Relaxed structures from a DFT study of interstitial O near the interface of amorphous SiO2 on amorphous InGaZnO4

They can include metastable forms and reference structures, such as a clean host or a free molecule. Learned potentials proposed many of the starting structures, and made any amorphous part.

A periodic cell (Ga20In20O151Si35Zn20), relaxed in r2SCAN:
246
Lattice="11 0 0 0 11 0 0 0 26.3236" pbc="T T T"
O 6.877 4.568 0.007
Si 9.312 10.101 0.126
O 4.742 10.314 0.076
O 7.62 9.99 0.188
O 6.707 1.912 0.379
O 9.754 0.574 0.464
O 1.545 7.492 0.527
Zn 8.829 2.174 0.614
O 4.634 3.777 0.562
Zn 0.451 5.796 0.597
Ga 6.274 0.181 0.732
O 2.157 2.523 0.73
O 2.091 10.449 0.816
In 5.404 5.819 0.94
O 9.547 6.04 1.009
O 6.645 7.49 1.167
O 9.995 9.055 1.192
In 8.636 7.582 1.926
Ga 0.916 8.733 1.915
Zn 3.002 3.894 1.98
In 1.898 1.02 2.204
O 9.044 3.248 2.196
O 1.064 4.746 2.203
O 6.066 10.802 2.497
O 4.311 5.415 2.688
Zn 4.628 9.389 2.701
O 2.716 8.468 2.833
Ga 10.691 3.625 2.875
O 10.96 7.491 3.104
O 0.738 10.259 3.148
O 6.011 2.854 3.164
O 0.452 2.029 3.336
O 3.518 10.941 3.326
O 3.145 2.551 3.444
Zn 7.87 2.501 3.499
O 8.167 8.559 3.696
Ga 5.572 4.522 3.788
Zn 3.666 7.004 3.751
O 7.036 5.638 3.912
Zn 0.805 5.92 3.914
Zn 7.413 10.301 3.873
In 5.046 1.215 4.008
O 8.564 0.836 4.249
Ga 2.256 9.853 4.156
O 5.143 8.226 4.253
O 10.371 4.54 4.515
In 10.651 0.616 4.668
In 9.964 8.186 4.817
O 2.428 6.139 4.94
Zn 6.836 7.407 4.88
Ga 2.572 2.217 5.175
O 6.168 10.893 5.285
O 1.764 0.568 5.396
In 8.411 4.951 5.397
O 4.795 4.601 5.455
O 7.306 3.16 5.578
O 2.65 9.008 5.707
O 10.577 9.851 5.789
O 4.276 1.899 5.915
O 8.593 6.967 5.872
Zn 5.042 9.311 5.962
O 0.195 6.992 6.119
O 10.123 1.877 6.313
O 1.887 3.563 6.29
Zn 10.885 3.671 6.34
Ga 3.182 4.993 6.288
In 7.937 1.243 6.371
Ga 1.896 7.528 6.521
Ga 5.658 3.517 6.743
O 6.213 7.928 6.938
O 9.46 4.772 7.306
In 2.01 10.488 7.252
O 3.009 6.389 7.455
Ga 10.016 6.619 7.535
O 8.164 10.501 7.488
O 6.162 1.84 7.619
O 4.257 10.139 7.558
Ga 4.543 0.96 7.652
O 6.619 4.907 7.684
Zn 10.04 9.843 7.672
O 4.032 3.926 7.886
Ga 7.527 8.814 7.871
O 2.777 1.262 8.198
O 1.573 8.617 8.178
Zn 10.393 1.675 8.334
O 9.224 8.122 8.293
Ga 2.417 3.043 8.414
Zn 5.678 6.598 8.376
O 0.343 0.011 8.46
O 8.516 2.205 8.467
Ga 7.986 4.014 8.626
O 0.581 3.26 8.752
O 0.354 6.153 8.819
Ga 6.868 1.437 9.431
In 2.278 6.957 9.412
O 4.351 7.609 9.491
O 6.833 9.029 9.584
O 5.077 0.682 9.666
Ga 10.789 4.66 9.703
In 4.772 9.59 9.71
Zn 4.878 4.111 9.832
O 6.651 3.272 9.943
O 8.949 4.9 9.958
Zn 0.92 9.621 9.963
O 3.179 3.023 10.189
O 6.239 6.057 10.451
O 3.464 5.56 10.602
O 2.853 10.087 10.684
O 10.254 10.25 10.764
O 7.704 0.66 10.895
In 3.146 1.108 10.878
In 8.337 9.512 10.914
O 1.393 8.002 11.103
Ga 7.894 5.807 11.253
Ga 4.742 6.748 11.319
O 9.753 2.539 11.397
O 0.596 4.946 11.352
Zn 2.415 4.217 11.512
Ga 10.475 0.853 11.674
O 8.939 7.267 11.673
O 1.225 1.384 11.82
In 7.714 2.66 11.852
O 4.755 8.5 12.054
O 5.654 2.444 12.34
In 0.175 6.903 12.369
Zn 10.659 3.789 12.631
O 7.492 4.63 12.614
In 2.715 9.099 12.712
O 7.57 9.397 12.846
O 3.609 0.875 12.962
O 4.436 5.75 13.136
O 9.884 0.033 13.313
O 2.695 3.502 13.278
Si 5.058 1.436 13.507
O 2.176 7.175 13.542
Zn 7.894 0.187 13.631
O 10.221 5.486 13.607
Zn 8.507 7.834 13.578
Ga 5.749 9.157 13.555
O 5.944 0.074 13.655
O 10.416 8.4 13.669
O 1.322 10.274 13.828
In 1.764 1.56 13.92
In 5.787 4.151 13.89
O 2.034 4.664 13.917
O 8.194 2.074 13.998
O 10.849 2.585 14.104
Si 3.098 5.96 14.076
Si 10.766 9.906 14.123
O 6.579 7.708 14.436
O 4.068 9.23 14.547
O 5.03 2.412 14.77
Si 9.458 2.514 14.944
Si 9.759 5.435 15.156
O 8.627 6.614 15.35
O 9.122 4.001 15.503
O 6.353 5.212 15.499
O 3.527 5.982 15.634
Si 6.972 6.652 15.613
O 10.259 10.031 15.667
O 2.048 1.861 15.881
O 0.012 5.726 16.12
Si 4.066 9.675 16.125
O 9.695 1.544 16.212
O 5.345 10.643 16.301
O 7.851 10.785 16.537
O 2.733 10.435 16.609
Si 9.453 0.016 16.665
O 4.345 3.819 16.998
Si 2.444 0.967 17.127
Si 3.602 5.234 17.082
O 6.694 7.276 17.078
O 4.317 8.443 17.125
Si 6.466 0.25 17.267
O 6.281 1.855 17.368
O 2.083 5.037 17.628
Si 0.548 5.55 17.622
Si 4.917 2.598 17.875
Si 5.332 7.485 17.931
O 3.756 1.478 17.952
O 4.48 6.125 18.119
O 1.266 0.956 18.238
O 9.936 10.759 18.177
O 0.492 7.027 18.292
O 10.59 4.549 18.469
O 6.404 10.633 18.767
Si 10.912 0.724 19.048
O 10.057 2.082 19.281
O 5.828 8.12 19.344
O 5.299 3.164 19.356
O 2.548 8.104 19.605
Si 10.343 3.59 19.749
Si 1.089 7.406 19.731
Si 5.855 9.651 19.918
O 4.309 9.948 20.319
O 3.121 4.121 20.441
O 0.26 0.064 20.474
O 0.114 8.437 20.506
Si 4.7 3.897 20.644
O 1.253 6.057 20.595
O 0.665 3.522 20.67
O 9.125 4.143 20.69
O 5.322 5.378 20.884
Si 3.296 8.819 20.86
Si 1.748 4.614 21.101
Si 0.583 9.753 21.341
O 6.696 9.828 21.279
O 4.027 7.65 21.731
O 2.154 9.581 21.715
O 4.954 3.014 21.979
Si 5.014 6.418 22.081
Si 8.818 3.993 22.272
O 7.529 3.061 22.516
O 6.457 7.005 22.468
O 1.894 4.735 22.7
O 10.81 9.856 22.735
Si 6.732 10.399 22.81
O 6.056 0.867 22.907
O 8.887 8.07 22.865
Si 6.093 2.467 22.982
O 10.146 3.444 23.011
O 8.528 5.436 23.017
O 8.313 10.634 23.131
Si 7.846 6.907 23.242
O 4.36 5.564 23.325
Si 9.421 9.506 23.433
Si 2.91 5.068 23.897
O 6.064 9.399 23.868
O 5.762 2.953 24.498
Si 10.559 3.448 24.583
O 2.362 6.353 24.735
O 0.727 2.359 24.827
O 2.958 3.701 24.784
O 7.583 6.941 24.854
O 9.698 9.447 25.016
O 2.983 0.932 25.131
O 2.828 9.094 25.086
O 10.898 4.938 25.183
O 9.125 3.179 25.334
Si 2.238 2.378 25.434
In 8.704 5.279 25.648
Si 2.749 7.584 25.72
In 6.184 8.471 25.657
Si 3.145 10.486 25.905
Si 5.936 3.239 26.08
O 4.304 7.294 26.201

A periodic cell (Ga20In20O151Si35Zn20), relaxed in r2SCAN:
246
Lattice="11 0 0 0 11 0 0 0 26.3236" pbc="T T T"
O 6.877 4.561 0.026
Si 9.298 10.099 0.111
O 4.725 10.313 0.119
O 7.605 9.988 0.19
O 9.742 0.578 0.408
O 6.711 1.913 0.418
O 1.549 7.502 0.534
Zn 8.838 2.177 0.631
O 4.632 3.78 0.584
Zn 0.462 5.809 0.576
Ga 6.271 0.181 0.749
O 2.164 2.531 0.751
O 2.07 10.447 0.85
In 5.407 5.822 0.946
O 9.562 6.066 0.994
O 6.654 7.487 1.162
O 9.997 9.083 1.196
In 8.649 7.591 1.932
Ga 0.922 8.768 1.913
Zn 3.014 3.911 1.999
In 1.929 1.043 2.231
O 9.064 3.299 2.175
O 1.091 4.782 2.189
O 6.08 10.82 2.519
O 4.32 5.439 2.7
Zn 4.648 9.408 2.704
O 2.726 8.492 2.837
Ga 10.716 3.663 2.854
O 10.951 7.543 3.11
O 6.007 2.884 3.169
O 0.735 10.262 3.213
O 0.449 2.049 3.299
O 3.543 10.962 3.354
O 3.153 2.559 3.46
Zn 7.877 2.58 3.485
O 8.156 8.58 3.681
Ga 5.589 4.556 3.8
Zn 3.679 7.028 3.758
O 7.049 5.68 3.908
Zn 0.828 5.983 3.889
Zn 7.474 10.349 3.857
In 5.086 1.233 4.042
O 8.575 0.916 4.214
Ga 2.287 9.863 4.164
O 5.147 8.258 4.266
O 10.403 4.609 4.474
In 10.665 0.664 4.665
In 9.961 8.286 4.816
O 2.432 6.181 4.946
Zn 6.856 7.445 4.885
Ga 2.599 2.226 5.199
O 6.254 10.915 5.311
O 1.754 0.587 5.433
In 8.448 4.988 5.38
O 7.35 3.21 5.547
O 4.814 4.627 5.466
O 2.65 9.056 5.733
O 10.124 10.024 5.846
O 4.287 1.877 5.938
O 8.625 6.994 5.863
Zn 5.079 9.355 5.958
O 0.201 7.147 6.117
In 8.007 1.276 6.34
O 10.173 1.986 6.251
O 1.925 3.597 6.264
Zn 10.951 3.778 6.281
Ga 3.192 5.023 6.287
Ga 1.912 7.579 6.554
Ga 5.705 3.569 6.754
O 6.248 7.991 6.934
O 9.524 4.824 7.279
In 2.126 10.562 7.303
O 2.975 6.398 7.471
Ga 9.979 6.715 7.488
O 6.248 1.919 7.575
O 4.306 10.179 7.56
Ga 4.67 0.988 7.704
O 6.679 4.941 7.687
Zn 9.998 9.991 7.824
O 4.102 3.997 7.907
Ga 7.485 8.912 7.933
O 7.964 10.739 7.877
Zn 10.583 1.833 8.241
O 9.194 8.242 8.245
O 1.636 8.695 8.213
O 2.918 1.332 8.332
Zn 5.662 6.586 8.34
O 0.42 0.122 8.394
O 8.677 2.24 8.415
Ga 2.547 3.135 8.529
Ga 8.039 4 8.606
O 0.711 3.402 8.78
O 0.298 6.299 8.803
Ga 7.17 1.237 9.3
In 2.247 7.007 9.437
O 4.377 7.565 9.468
O 5.305 0.609 9.643
Ga 10.782 4.783 9.671
O 6.827 8.863 9.665
In 4.808 9.541 9.747
O 6.803 3.129 9.89
Zn 5.081 4.045 9.92
O 8.926 4.992 9.9
Zn 1.005 9.682 9.977
O 3.373 3.11 10.284
O 6.112 5.832 10.482
O 10.2 10.15 10.503
O 3.246 5.678 10.709
O 2.939 10.126 10.674
In 3.287 1.135 10.802
O 7.976 0.609 10.922
In 8.388 9.281 10.945
O 1.047 1.266 11.163
Ga 7.836 5.765 11.235
O 1.379 8.084 11.153
O 9.689 2.614 11.335
O 0.493 5.047 11.341
Ga 4.67 6.682 11.344
Ga 10.115 0.811 11.361
Zn 2.333 4.224 11.578
O 8.826 7.242 11.695
In 7.678 2.666 11.82
O 1.301 2.433 12.028
O 4.726 8.456 12.044
O 5.639 2.476 12.291
In 0.201 6.885 12.413
Zn 10.631 3.75 12.598
O 7.527 4.62 12.637
In 2.674 9 12.726
O 3.483 1.096 12.948
O 7.522 9.395 12.852
O 9.85 0.045 13.084
O 4.524 5.72 13.124
O 5.842 0.106 13.543
Zn 7.846 0.202 13.503
Si 4.997 1.496 13.451
O 2.166 6.94 13.478
Ga 5.71 9.151 13.534
O 2.39 4.241 13.56
O 10.215 5.479 13.643
Zn 8.485 7.845 13.63
O 10.372 8.447 13.584
O 1.316 10.282 13.667
In 5.864 4.19 13.922
O 8.149 2.051 13.993
Si 3.078 5.678 13.959
Si 10.762 9.986 13.951
In 1.905 2.113 14.074
O 10.797 2.648 14.206
O 6.554 7.725 14.457
O 4.026 9.229 14.511
O 4.934 2.488 14.708
Si 9.377 2.54 14.973
Si 9.708 5.424 15.172
O 8.607 6.64 15.383
O 8.977 4.027 15.495
O 3.414 5.709 15.544
O 10.234 10.167 15.491
O 6.325 5.245 15.564
Si 6.946 6.688 15.648
O 2.067 2.023 16.042
O 10.968 5.636 16.148
Si 4.027 9.692 16.083
O 9.576 1.597 16.266
O 5.34 10.617 16.253
O 2.714 10.509 16.53
O 7.842 10.716 16.531
Si 9.435 0.026 16.598
O 4.365 3.747 17.071
Si 3.558 5.128 17.051
O 6.636 7.335 17.094
O 4.228 8.456 17.093
Si 6.46 0.192 17.248
Si 2.461 0.991 17.184
O 6.292 1.8 17.37
O 2.052 4.934 17.642
Si 0.526 5.468 17.642
Si 4.95 2.535 17.94
Si 5.237 7.488 17.903
O 3.794 1.407 18.024
O 4.404 6.115 18.028
O 9.984 10.707 18.078
O 1.291 0.926 18.294
O 0.489 6.954 18.298
O 10.562 4.481 18.497
O 6.361 10.568 18.744
Si 10.898 0.656 19.026
O 10.037 2.005 19.288
O 5.701 8.089 19.345
O 5.349 3.095 19.417
O 2.528 8.078 19.608
Si 1.091 7.333 19.735
Si 10.318 3.512 19.767
Si 5.792 9.621 19.913
O 4.258 9.951 20.334
O 3.102 3.974 20.444
O 0.191 10.953 20.441
O 0.099 8.326 20.541
O 1.303 5.974 20.57
O 0.636 3.455 20.696
Si 4.687 3.84 20.671
O 9.095 4.062 20.703
O 5.235 5.356 20.868
Si 3.263 8.801 20.867
Si 1.748 4.527 21.102
Si 0.54 9.674 21.34
O 6.646 9.796 21.268
O 4.002 7.644 21.746
O 2.112 9.544 21.723
O 4.955 3.006 22.03
Si 4.981 6.4 22.075
Si 8.806 3.942 22.289
O 6.443 6.962 22.429
O 7.531 2.998 22.558
O 1.903 4.694 22.7
O 10.774 9.808 22.735
Si 6.694 10.36 22.803
O 6.024 0.829 22.927
O 8.859 8.025 22.857
Si 6.086 2.429 23.021
O 10.147 3.419 23.024
O 8.505 5.393 23.01
O 8.277 10.587 23.119
Si 7.818 6.861 23.227
O 4.351 5.557 23.337
Si 9.383 9.461 23.428
Si 2.901 5.059 23.904
O 6.029 9.356 23.86
O 5.757 2.916 24.536
Si 10.557 3.444 24.595
O 2.35 6.354 24.733
O 2.956 3.702 24.806
O 7.547 6.904 24.837
O 0.725 2.358 24.852
O 9.655 9.404 25.013
O 2.821 9.1 25.107
O 2.974 0.928 25.163
O 10.896 4.939 25.178
O 9.122 3.184 25.347
Si 2.235 2.38 25.457
In 8.699 5.277 25.658
Si 2.746 7.581 25.722
In 6.184 8.457 25.658
Si 3.131 10.483 25.936
Si 5.936 3.232 26.111
O 4.301 7.287 26.198

A periodic cell (Ga20In20O151Si35Zn20), relaxed in r2SCAN:
246
Lattice="11 0 0 0 11 0 0 0 26.3236" pbc="T T T"
O 6.886 4.553 0.008
O 4.758 10.308 0.05
Si 9.313 10.087 0.12
O 7.623 9.981 0.196
O 9.769 0.562 0.425
O 6.729 1.902 0.415
O 1.55 7.494 0.516
Zn 8.849 2.16 0.615
O 4.645 3.76 0.564
Zn 0.453 5.799 0.594
Ga 6.279 0.17 0.737
O 2.163 2.525 0.727
O 2.108 10.45 0.809
In 5.405 5.808 0.926
O 9.549 6.042 0.995
O 6.646 7.478 1.159
O 9.998 9.053 1.194
In 8.634 7.578 1.919
Ga 0.922 8.731 1.909
Zn 2.998 3.899 1.98
In 1.9 1.021 2.196
O 9.047 3.253 2.186
O 1.066 4.753 2.2
O 6.056 10.796 2.498
O 4.31 5.42 2.676
Zn 4.625 9.389 2.716
O 2.717 8.472 2.832
Ga 10.692 3.633 2.867
O 10.959 7.488 3.087
O 0.736 10.259 3.139
O 6.006 2.863 3.16
O 0.445 2.03 3.316
O 3.515 10.948 3.322
O 3.14 2.554 3.437
Zn 7.863 2.506 3.481
Zn 3.671 7.007 3.746
O 8.163 8.565 3.686
Ga 5.568 4.532 3.785
O 7.029 5.652 3.913
Zn 0.801 5.926 3.924
Zn 7.407 10.306 3.873
In 5.039 1.224 4.006
O 8.559 0.844 4.234
Ga 2.251 9.864 4.152
O 5.143 8.231 4.264
O 10.368 4.541 4.507
In 10.646 0.633 4.661
In 9.969 8.21 4.789
O 2.429 6.153 4.935
Zn 6.838 7.42 4.891
Ga 2.563 2.235 5.169
O 6.164 10.904 5.281
O 1.756 0.583 5.386
O 4.779 4.608 5.446
In 8.41 4.955 5.381
O 7.296 3.169 5.57
O 2.661 9.031 5.704
O 10.58 9.866 5.776
O 4.266 1.914 5.907
O 8.611 6.974 5.857
Zn 5.033 9.329 5.973
O 0.207 7.024 6.083
O 10.113 1.876 6.315
O 1.875 3.586 6.266
Zn 10.878 3.668 6.347
Ga 3.172 5.006 6.287
In 7.93 1.256 6.359
Ga 1.906 7.548 6.511
Ga 5.643 3.527 6.729
O 6.224 7.955 6.941
In 1.993 10.509 7.247
O 9.457 4.791 7.289
O 3.047 6.424 7.439
Ga 10.003 6.651 7.481
O 8.167 10.523 7.481
O 6.139 1.847 7.602
O 4.25 10.164 7.57
Ga 4.507 0.986 7.654
O 6.598 4.929 7.655
Zn 10.039 9.849 7.653
O 4.009 3.926 7.888
Ga 7.52 8.847 7.894
O 2.742 1.287 8.177
O 1.576 8.642 8.167
O 9.22 8.14 8.283
Zn 10.359 1.676 8.36
O 8.489 2.237 8.448
Ga 2.396 3.055 8.431
Zn 5.666 6.628 8.367
O 0.322 0.015 8.472
Ga 7.96 4.043 8.601
O 0.557 3.277 8.717
O 0.378 6.186 8.739
Ga 6.824 1.475 9.394
In 2.295 6.996 9.389
O 4.362 7.664 9.498
Ga 10.772 4.712 9.611
O 6.841 9.091 9.605
O 5.023 0.743 9.674
In 4.764 9.645 9.738
Zn 4.843 4.125 9.828
O 6.622 3.308 9.921
O 8.942 4.933 9.909
Zn 0.925 9.673 9.988
O 3.128 3.062 10.224
O 6.276 6.11 10.42
O 3.494 5.592 10.559
O 2.847 10.143 10.741
O 7.637 0.682 10.846
In 8.355 9.625 10.917
O 10.302 10.337 10.853
In 3.135 1.155 10.974
O 1.389 8.017 11.079
Ga 7.922 5.851 11.21
O 0.513 4.997 11.283
Ga 4.782 6.764 11.313
O 9.725 2.504 11.355
Zn 2.344 4.322 11.467
O 8.947 7.308 11.672
Ga 10.563 0.911 11.829
In 7.704 2.639 11.804
O 1.254 1.638 11.914
O 4.756 8.521 12.066
O 5.679 2.514 12.348
In 0.145 6.924 12.339
Zn 10.486 3.857 12.523
O 7.628 4.635 12.571
In 2.693 8.958 12.724
O 7.54 9.467 12.838
O 3.552 1.174 13.07
O 4.608 5.782 13.079
O 9.89 0.043 13.392
O 2.481 4.261 13.377
O 2.209 6.918 13.414
Si 5.07 1.553 13.548
O 10.289 5.484 13.62
Zn 8.499 7.904 13.566
Ga 5.734 9.197 13.567
O 5.878 0.138 13.662
Zn 7.869 0.2 13.716
O 10.396 8.389 13.683
O 1.352 10.161 13.73
In 1.878 2.225 13.917
In 5.959 4.23 13.877
Si 3.152 5.677 13.892
O 8.157 2.093 14.003
O 10.773 2.635 14.007
Si 10.823 9.889 14.12
O 6.654 7.821 14.525
O 4.048 9.211 14.555
O 5.09 2.559 14.786
Si 9.441 2.533 14.926
Si 9.803 5.433 15.158
O 8.697 6.63 15.352
O 9.11 4.018 15.498
O 6.383 5.295 15.518
O 3.463 5.609 15.485
Si 7.06 6.708 15.653
O 10.367 10.019 15.69
O 2.184 1.362 15.92
O 1.878 2.842 15.913
O 0.073 5.66 16.115
Si 4.106 9.563 16.147
O 9.719 1.542 16.172
O 5.348 10.586 16.308
O 7.891 10.755 16.442
Si 9.5 0.007 16.62
O 2.794 10.209 16.851
Si 3.623 5.07 17.016
O 4.436 8.28 17.036
O 4.365 3.654 17.091
Si 6.518 0.147 17.248
O 6.837 7.25 17.16
Si 2.531 0.718 17.381
O 6.315 1.742 17.428
Si 0.593 5.503 17.625
O 2.136 5.038 17.675
Si 5.408 7.356 17.922
Si 4.972 2.483 17.981
O 4.565 5.989 17.99
O 3.817 1.344 18.121
O 9.916 10.764 18.156
O 0.498 6.987 18.285
O 1.291 0.868 18.378
O 10.62 4.513 18.471
O 6.506 10.454 18.713
Si 10.863 0.68 19.098
O 10.053 2.062 19.29
O 5.378 3.069 19.442
O 5.799 7.996 19.37
O 2.576 8.074 19.568
Si 1.126 7.356 19.71
Si 10.352 3.571 19.755
Si 5.894 9.543 19.894
O 4.351 9.909 20.256
O 3.132 3.992 20.437
O 0.154 8.367 20.516
O 0.131 10.995 20.525
O 1.33 6.002 20.558
O 0.666 3.485 20.684
Si 4.712 3.838 20.68
O 9.133 4.129 20.692
Si 3.319 8.804 20.817
O 5.274 5.349 20.874
Si 1.78 4.555 21.089
O 6.718 9.76 21.258
Si 0.587 9.693 21.351
O 2.181 9.606 21.643
O 4.028 7.648 21.724
O 4.962 3 22.041
Si 5.008 6.406 22.068
Si 8.828 3.969 22.274
O 6.466 6.972 22.427
O 7.548 3.025 22.515
O 1.926 4.712 22.685
O 10.87 9.742 22.778
Si 6.776 10.358 22.78
O 6.097 0.825 22.877
O 8.895 8.023 22.858
Si 6.122 2.425 23
O 10.162 3.431 23.009
O 8.521 5.403 23.025
O 8.365 10.593 23.073
Si 7.837 6.876 23.233
O 4.372 5.569 23.332
Si 9.443 9.45 23.43
O 6.12 9.366 23.85
Si 2.921 5.065 23.894
O 5.798 2.889 24.522
Si 10.571 3.441 24.583
O 2.36 6.355 24.718
O 0.744 2.356 24.821
O 2.974 3.705 24.788
O 7.561 6.913 24.841
O 9.673 9.404 25.018
O 2.998 0.933 25.125
O 2.836 9.093 25.075
O 10.906 4.932 25.179
O 9.137 3.168 25.333
Si 2.252 2.378 25.433
In 8.707 5.268 25.641
Si 2.751 7.582 25.707
In 6.188 8.463 25.654
Si 3.156 10.484 25.895
Si 5.955 3.218 26.098
O 4.306 7.286 26.186

A periodic cell (Ga20In20O151Si35Zn20), relaxed in r2SCAN:
246
Lattice="11 0 0 0 11 0 0 0 26.3236" pbc="T T T"
O 6.925 4.532 0.011
O 4.808 10.278 0.041
Si 9.364 10.07 0.094
O 7.671 9.96 0.169
O 9.818 0.539 0.433
O 6.776 1.877 0.442
O 1.579 7.474 0.524
Zn 8.889 2.131 0.628
O 4.696 3.733 0.592
Zn 0.483 5.781 0.603
Ga 6.325 0.139 0.741
O 2.204 2.504 0.75
O 2.156 10.434 0.82
In 5.444 5.786 0.939
O 9.575 6.022 0.998
O 6.675 7.464 1.157
O 10.037 9.024 1.165
In 8.662 7.57 1.907
Ga 0.935 8.713 1.91
Zn 3.017 3.885 1.996
In 1.908 1.002 2.206
O 9.057 3.234 2.194
O 1.077 4.734 2.214
O 6.064 10.772 2.497
O 4.312 5.407 2.676
Zn 4.625 9.379 2.717
O 2.716 8.459 2.841
Ga 10.698 3.619 2.878
O 10.958 7.478 3.09
O 0.741 10.25 3.133
O 6.003 2.843 3.172
O 0.454 2.017 3.328
O 3.518 10.931 3.342
O 3.146 2.541 3.455
Zn 7.86 2.488 3.473
Zn 3.669 6.99 3.746
O 8.166 8.553 3.672
Ga 5.559 4.512 3.793
O 7.018 5.634 3.907
Zn 0.795 5.913 3.92
Zn 7.404 10.289 3.883
In 5.035 1.212 4.022
O 8.55 0.833 4.24
Ga 2.245 9.848 4.159
O 5.136 8.219 4.264
O 10.361 4.532 4.513
In 10.637 0.622 4.663
In 9.956 8.19 4.791
O 2.418 6.145 4.934
Zn 6.83 7.41 4.876
Ga 2.553 2.221 5.18
O 6.155 10.89 5.289
O 1.745 0.57 5.397
O 4.762 4.596 5.449
In 8.397 4.944 5.377
O 7.276 3.163 5.583
O 2.652 9.015 5.711
O 10.575 9.85 5.766
O 4.251 1.902 5.926
O 8.586 6.965 5.851
Zn 5.013 9.32 5.978
O 0.183 7.001 6.093
O 10.096 1.876 6.31
O 1.861 3.573 6.281
Ga 3.155 4.998 6.286
In 7.912 1.254 6.367
Zn 10.861 3.668 6.354
Ga 1.881 7.538 6.511
Ga 5.627 3.524 6.742
O 6.199 7.951 6.941
O 9.43 4.785 7.292
In 1.985 10.502 7.255
O 3.001 6.403 7.445
Ga 9.977 6.641 7.494
O 8.16 10.515 7.472
O 6.123 1.845 7.62
Zn 10.025 9.834 7.639
O 4.222 10.166 7.572
Ga 4.49 0.986 7.674
O 6.576 4.935 7.657
O 3.994 3.926 7.895
Ga 7.491 8.849 7.888
O 2.723 1.29 8.209
O 1.535 8.631 8.162
Zn 10.339 1.674 8.343
O 9.189 8.136 8.278
Ga 2.371 3.067 8.429
Zn 5.626 6.627 8.362
O 0.301 0.015 8.451
O 8.473 2.239 8.459
Ga 7.943 4.048 8.597
O 0.529 3.277 8.725
O 0.331 6.177 8.767
Ga 6.796 1.491 9.421
In 2.247 6.982 9.393
O 4.312 7.654 9.475
Ga 10.742 4.695 9.649
O 6.801 9.116 9.592
O 5.005 0.735 9.688
In 4.713 9.634 9.745
Zn 4.816 4.138 9.835
O 6.601 3.328 9.919
O 8.906 4.937 9.925
Zn 0.886 9.669 9.966
O 3.096 3.077 10.229
O 6.214 6.121 10.427
O 3.436 5.59 10.565
O 2.772 10.153 10.696
O 10.266 10.356 10.818
O 7.638 0.731 10.876
In 3.062 1.157 10.918
In 8.318 9.656 10.888
O 1.347 8.024 11.086
Ga 7.871 5.88 11.201
O 0.517 5.002 11.299
Ga 4.712 6.769 11.316
O 9.719 2.563 11.382
Zn 2.347 4.3 11.529
O 8.904 7.347 11.614
Ga 10.511 0.932 11.774
In 7.698 2.721 11.811
O 1.202 1.657 11.931
O 4.66 8.562 11.997
O 5.653 2.561 12.316
In 0.085 6.931 12.326
Zn 10.608 3.821 12.579
O 7.535 4.701 12.586
In 2.61 8.961 12.717
O 7.493 9.513 12.808
O 3.539 1.141 12.994
O 4.463 5.752 13.067
O 9.842 0.102 13.353
O 2.103 6.894 13.441
Si 5.031 1.584 13.486
O 2.372 4.187 13.456
Zn 8.425 7.962 13.475
Ga 5.632 9.296 13.476
O 5.867 0.193 13.622
O 10.169 5.491 13.56
O 10.348 8.452 13.628
Zn 7.845 0.261 13.673
O 1.3 10.254 13.691
In 5.855 4.257 13.857
Si 3.027 5.637 13.925
In 1.844 2.031 13.973
O 8.153 2.159 13.997
O 10.801 2.697 14.137
Si 10.772 9.945 14.081
O 6.332 7.807 14.303
O 3.959 9.316 14.485
O 4.998 2.567 14.738
Si 9.404 2.603 14.961
Si 9.524 5.551 15.028
O 8.374 6.711 15.062
O 9.036 4.101 15.51
O 6.195 5.353 15.504
O 3.38 5.586 15.512
Si 6.766 6.817 15.49
O 10.359 10.103 15.65
O 2.108 2.075 15.949
O 0.61 5.331 16.099
O 10.5 6.315 16.093
Si 3.994 9.727 16.068
O 9.631 1.61 16.214
O 5.358 10.581 16.263
O 7.887 10.731 16.431
O 2.708 10.575 16.528
Si 9.48 0.047 16.614
O 6.596 7.498 16.943
O 4.619 3.749 17.041
Si 3.714 5.056 17.015
Si 2.463 1.075 17.134
O 4.15 8.478 17.076
Si 6.513 0.146 17.218
O 6.357 1.744 17.386
Si 0.834 5.306 17.729
O 2.323 4.7 17.804
Si 5.236 7.548 17.836
Si 5.034 2.51 17.946
O 4.498 6.13 17.941
O 3.794 1.472 17.991
O 9.934 10.781 18.132
O 1.255 1.033 18.212
O 0.801 6.832 18.273
O 10.712 4.447 18.518
O 6.48 10.517 18.711
Si 10.925 0.696 19.034
O 5.743 8.083 19.289
O 10.055 2.021 19.372
O 5.412 3.043 19.439
O 2.715 8.046 19.632
Si 1.288 7.288 19.727
Si 10.385 3.527 19.812
Si 5.9 9.594 19.893
O 4.386 9.962 20.363
O 0.315 10.939 20.396
O 3.159 3.858 20.507
O 0.253 8.302 20.451
O 1.464 5.954 20.613
O 0.689 3.451 20.748
Si 4.749 3.791 20.691
O 9.17 4.123 20.733
O 5.236 5.334 20.858
Si 3.397 8.805 20.895
Si 1.836 4.485 21.148
O 6.779 9.742 21.235
Si 0.648 9.647 21.285
O 2.212 9.542 21.706
O 4.123 7.662 21.8
O 5.053 2.986 22.056
Si 5.053 6.37 22.084
Si 8.883 3.937 22.317
O 6.541 6.882 22.402
O 7.62 2.975 22.566
O 1.968 4.652 22.742
O 10.855 9.748 22.667
Si 6.799 10.319 22.77
O 6.123 0.786 22.888
O 8.938 7.99 22.863
Si 6.182 2.384 23.027
O 10.223 3.397 23.035
O 8.585 5.364 23.09
O 8.379 10.565 23.086
Si 7.886 6.843 23.249
O 4.423 5.537 23.353
Si 9.478 9.434 23.402
O 6.14 9.302 23.817
Si 2.975 5.037 23.927
O 5.842 2.841 24.548
Si 10.628 3.414 24.608
O 2.404 6.334 24.731
O 0.801 2.331 24.842
O 3.038 3.686 24.834
O 7.595 6.901 24.852
O 9.758 9.417 24.985
O 3.053 0.916 25.143
O 2.87 9.073 25.086
O 10.958 4.907 25.198
O 9.193 3.142 25.355
Si 2.307 2.358 25.457
In 8.747 5.241 25.64
In 6.211 8.442 25.647
Si 2.785 7.562 25.72
Si 3.2 10.463 25.904
Si 6 3.19 26.119
O 4.337 7.266 26.205
